Calculated properties

| Crystal | Case | Theory | Average effective coordination number of Hf | Average length of bonds to Hf [Å] | Average effective coordination number of Zr | Average length of bonds to Zr [Å] | Average effective coordination number of O | Average length of bonds to O [Å] |
|---|---|---|---|---|---|---|---|---|
| O-deficient, N-doped tetragonal Hf₀.₅Zr₀.₅O₂ (P42/nmc) with 3.12% N on anion sites and 1.56% compensating vacancies on O sites | epitaxially strained to the (111) plane of the polar phase at 0% biaxial strain, in its own lowest-energy orientation, single Hf₁₆Zr₁₆O₆₁N₂ SQS | r2SCAN+rVV10 | 6.6 | 2.139 | 6.7 | 2.160 | 3.4 | 2.149 |